Sn2F3Cl (space group Cmcm)
functional: GGA-PBEsol
frequency of the lowest Γ-point optical mode (negative values denote imaginary frequencies): -49.27 cm⁻¹
one-third of the trace of the high-frequency dielectric tensor: 3.936
direction-averaged n(0): 1.984